First-principles data

## one Ag atom on free-standing graphene with a divacancy whose 4 rim atoms are replaced by O, at the transition state for passing through
r2SCAN+rVV10 results
magnitude of z relative to the sheet midplane: 1.50 Å
electrons lost by Ag according to Bader charge analysis: 0.71 e
m_Hirshfeld(Ag): 0.09 μB
total magnetic moment: 1 μB
shortest silver–oxygen distance: 2.19 Å
sheet deformation energy: 2.32 eV

## one Ga atom on free-standing monolayer graphene with three missing atoms forming a trivacancy, at the global energy minimum
r2SCAN+rVV10 results
magnitude of z relative to the sheet midplane: 0.21 Å
electrons lost by Ga according to Bader charge analysis: 1.31 e
m_Hirshfeld(Ga): 0.04 μB
total magnetic moment: 1 μB
shortest gallium–carbon distance: 1.87 Å

## one Ir atom on free-standing pristine monolayer 1H-WSe2, at 4% biaxial tension, at its adsorption site
r2SCAN+rVV10 results
remark: this method missed its lab check
magnitude of z relative to the sheet midplane: 2.59 Å

## one Ru atom on free-standing pristine monolayer 1T-PtSe2, where it lands
r2SCAN+rVV10 results
remark: this method missed its lab check
magnitude of z relative to the sheet midplane: 2.41 Å

## one Li atom on defect-free freestanding single-layer 1H-MoS2, transition-state structure for through-plane migration across the sheet
r2SCAN+rVV10 results
magnitude of z relative to the sheet midplane: 0.00 Å
electrons lost by Li according to Bader charge analysis: 0.80 e
m_Hirshfeld(Li): 0.03 μB
total magnetic moment: 1 μB
shortest lithium–molybdenum distance: 2.16 Å
shortest lithium–sulfur distance: 2.33 Å

## lone antimony atom on a free-standing one-layer 1H-MoTe2 membrane with one vacant Te column (two Te atoms missing), at its adsorption site
r2SCAN+rVV10 results
remark: this method missed its lab check
magnitude of z relative to the sheet midplane: 2.12 Å

## one V atom on free-standing pristine monolayer h-BN, where it lands
r2SCAN+rVV10 results
remark: this method missed its lab check
magnitude of z relative to the sheet midplane: 2.28 Å

## one Mg atom on free-standing monolayer 1H-MoSe2 with two neighbouring empty Se columns, at the transition state for passing through
r2SCAN+rVV10 results
magnitude of z relative to the sheet midplane: 0.00 Å
electrons lost by Mg according to Bader charge analysis: 1.51 e
m_Hirshfeld(Mg): 0.18 μB
total magnetic moment: 2 μB
shortest magnesium–molybdenum distance: 2.52 Å
shortest magnesium–selenium distance: 2.80 Å

## free-standing graphene sheet with one Kr atom on it and a V6 pore (one missing hexagon) whose 6 edge atoms are replaced by N, at the bottom of the physisorption potential well
r2SCAN+rVV10 results
separation from the middle plane of the host sheet: 2.27 Å
lateral distance from the defect center: 0.01 Å
atoms-in-molecules (Bader) charge of the krypton atom: 0.00 e
d_min(guest Kr–sheet N): 3.63 Å
maximum atomic displacement in the sheet: 0.01 Å
total spin magnetic moment: 0.00 μB

## one K atom on defect-free freestanding single-layer 1H-MoTe2, transition-state structure for through-plane migration across the sheet
r2SCAN+rVV10 results
magnitude of z relative to the sheet midplane: 1.30 Å
electrons lost by K according to Bader charge analysis: 0.65 e
m_Hirshfeld(K): 0.00 μB
total magnetic moment: 1 μB
shortest potassium–tellurium distance: 2.77 Å
shortest potassium–molybdenum distance: 2.91 Å

## one W atom on free-standing pristine monolayer 1H-WSe2, at 6% biaxial tension, transition-state structure for through-plane migration across the sheet
r2SCAN+rVV10 results
magnitude of z relative to the sheet midplane: 1.46 Å
electrons lost by W according to Bader charge analysis: 0.76 e
m_Hirshfeld(W): 0.00 μB
total magnetic moment: 0 μB
nearest-neighbor W-W distance: 2.28 Å
shortest tungsten–selenium distance: 2.45 Å

## single V atom on freestanding pristine monolayer ZrS2 in the 1T phase, transition-state structure for through-plane migration across the sheet
r2SCAN+rVV10 results
magnitude of z relative to the sheet midplane: 0.24 Å
electrons lost by V according to Bader charge analysis: 1.11 e
m_Hirshfeld(V): 1.80 μB
total magnetic moment: 3 μB
shortest vanadium–sulfur distance: 2.42 Å
shortest vanadium–zirconium distance: 2.61 Å

## individual B atom on a suspended, defect-free hexagonal bilayer SiO2 membrane, at its deepest site
r2SCAN+rVV10 results
separation from the middle plane of the host sheet: 0.00 Å
atoms-in-molecules (Bader) charge of the boron atom: 0.01 e
magnetic moment in the PAW sphere of B: 0.42 μB
d_min(guest B–sheet O): 2.98 Å
d_min(guest B–sheet Si): 3.42 Å
maximum atomic displacement in the sheet: 0.05 Å

## single Fe atom on freestanding pristine monolayer HfS2 in the 1T phase, at its adsorption site
r2SCAN+rVV10 results
remark: this method missed its lab check
magnitude of z relative to the sheet midplane: 1.99 Å

## one Ar atom on free-standing pristine monolayer InSe, in its well within the opening
r2SCAN+rVV10 results
separation from the middle plane of the host sheet: 0.00 Å
atoms-in-molecules (Bader) charge of the argon atom: -0.14 e
d_min(guest Ar–sheet In): 2.94 Å
guest-induced pore widening (mean lateral shift of the nearest atoms away from the guest): 0.25 Å
maximum atomic displacement in the sheet: 0.26 Å
total spin magnetic moment: 0.00 μB

## single Cu atom on freestanding pristine monolayer PtSe2 in the 1T phase, at the global energy minimum
r2SCAN+rVV10 results
magnitude of z relative to the sheet midplane: 2.20 Å
electrons lost by Cu according to Bader charge analysis: 0.43 e
m_Hirshfeld(Cu): 0.06 μB
total magnetic moment: 1 μB
shortest copper–selenium distance: 2.26 Å
shortest copper–platinum distance: 2.49 Å